First-principles data

vdW-DF2 predicts that alpha-NbPt3 has an electronic density of states near the Fermi level (within about 0.2 eV) of 0.595 states/eV per atom.

DFT (LDA) gives Ca3Ag2Ga (P4/mmm) (+1% biaxial strain in the (100) plane) an electronic density of states near the Fermi level (within about 0.2 eV) of 0.615 states/eV per atom.

optPBE-vdW predicts that UFe2Ge2 (I4/mmm) (+1% uniaxial strain along [001]) has an electronic density of states near the Fermi level (within about 0.2 eV) of 1.087 states/eV per atom, an electron spin polarization in an energy window around E_F of 40.67 % and a maximum atom-resolved spin moment of 1.610 Bohr magnetons.

DFT-PBEsol predicts that Ag3PSe4 (P-43m) has an electronic density of states near the Fermi level (within about 0.2 eV) of 0.197 states/eV per atom.

PBEsol+SOC gives lithium nitridoferrate(II) (Immm) an electronic density of states near the Fermi level (within about 0.2 eV) of 0.557 states/eV per atom, a maximum atom-resolved spin moment of 2.246 Bohr magnetons and a largest absolute orbital contribution to an atom's magnetic moment of 0.263 Bohr magnetons.

DFT-PBEsol gives VCuO2 (P63/mmc) (on the lattice of ScCuO2) an electronic density of states near the Fermi level (within about 0.2 eV) of 1.111 states/eV per atom and an electron spin polarization in an energy window around E_F of 100 %.

DFT-PBEsol predicts that Nb4InGaC2 (P-6m2) (-2.4% biaxial strain in the (0001) plane, other dimensions held) has an electronic density of states near the Fermi level (within about 0.2 eV) of 0.415 states/eV per atom, an E_strain of 24.06 meV/atom and an average in-plane stress (tensile positive) of -11.23 GPa.

rev-vdW-DF2 predicts that Sb3S4 (C2/m) has an electronic density of states near the Fermi level (within about 0.2 eV) of 0.282 states/eV per atom.

WC predicts that WRhCoCu (F-43m) has an electronic density of states near the Fermi level (within about 0.2 eV) of 0.863 states/eV per atom, a mean Fermi velocity ⟨v_F⟩ of 2.069 10⁵ m/s and an electron spin polarization in an energy window around E_F of 25.08 %.

r²SCAN+rVV10 predicts that PtSnMoS6 (P3m1) (on the lattice of PtSnMoSe6) has an electronic density of states near the Fermi level (within about 0.2 eV) of 0.309 states/eV per atom.

DFT (LDA) gives phosphorus (R-3m) (started as C2/m) an electronic density of states near the Fermi level (within about 0.2 eV) of 0.147 states/eV per atom.

MVS gives TaIrCo4 (F-43m) an electronic density of states near the Fermi level (within about 0.2 eV) of 1.081 states/eV per atom, an electron spin polarization in an energy window around E_F of -65.36 % and a maximum atom-resolved spin moment of 1.830 Bohr magnetons.

DFT-PBEsol predicts that Al2SiSe (R-3m) has an electronic density of states near the Fermi level (within about 0.2 eV) of 0.316 states/eV per atom and a mean Fermi velocity ⟨v_F⟩ of 8.939 10⁵ m/s.

DFT-PBEsol gives Mn2CoIn (F-43m) (+3.6% biaxial strain in the (001) plane) (remark: doubtful) an electronic density of states near the Fermi level (within about 0.2 eV) of 0.725 states/eV per atom, a mean Fermi velocity ⟨v_F⟩ of 2.081 10⁵ m/s, an electron spin polarization in an energy window around E_F of -7.23 %, a maximum atom-resolved spin moment of 3.190 Bohr magnetons, a magnetocrystalline anisotropy per atom (positive favours an easy axis over an easy plane) of -0.053 meV/atom and a magnetocrystalline anisotropy energy density (positive for an easy axis) of -0.626 MJ/m³.

r²SCAN+SOC gives La2Au3Al4Ge (P-4m2) an electronic density of states near the Fermi level (within about 0.2 eV) of 0.358 states/eV per atom.

DFT-r2SCAN gives MoCr2Ge (Ama2) (-3% biaxial strain in the (010) plane) an electronic density of states near the Fermi level (within about 0.2 eV) of 0.626 states/eV per atom and an average in-plane stress (tensile positive) of -15.29 GPa.

DFT-r2SCAN gives LiBi (Pm-3m) an electronic density of states near the Fermi level (within about 0.2 eV) of 0.332 states/eV per atom and a mean Fermi velocity ⟨v_F⟩ of 14.98 10⁵ m/s.

DFT-r2SCAN predicts that TiRuCo2Si5 (P3m1) has an electronic density of states near the Fermi level (within about 0.2 eV) of 0.275 states/eV per atom.

DFT-HSE06 predicts that Hf3Zr3GeSi2 (P-62m) (+0.5% biaxial strain in the (11-20) plane) (remark: doubtful) has an electronic density of states near the Fermi level (within about 0.2 eV) of 0.358 states/eV per atom.

TPSS predicts that Ti3Ta2NbGe4 (Amm2) has an electronic density of states near the Fermi level (within about 0.2 eV) of 0.354 states/eV per atom.

BEEF-vdW gives Nb2GaC MAX phase (P63/mmc) (+1% uniaxial strain along [0001]) an electronic density of states near the Fermi level (within about 0.2 eV) of 0.446 states/eV per atom, an E_strain of 0.876 meV/atom and an axial stress under uniaxial loading (tensile positive) of 1.925 GPa.

AM05 gives Au2Al2C3 (R3m) an electronic density of states near the Fermi level (within about 0.2 eV) of 0.418 states/eV per atom.

DFT-r2SCAN predicts that Sc3Pd2In4 (P-6) has an electronic density of states near the Fermi level (within about 0.2 eV) of 0.325 states/eV per atom, a modulus of rigidity (Hill average) of 50.40 GPa, a Young's modulus E in the Hill approximation of 128.0 GPa, an elastic modulus C11 of 163.3 GPa, an elastic modulus C12 of 60.55 GPa and an elastic modulus C13 of 69.81 GPa.

DFT-PBEsol gives La3Li2Sn2 (Immm) (+2.4% biaxial strain in the (001) plane, other dimensions held) an electronic density of states near the Fermi level (within about 0.2 eV) of 1.031 states/eV per atom, an E_strain of 9.099 meV/atom and an average in-plane stress (tensile positive) of 2.170 GPa.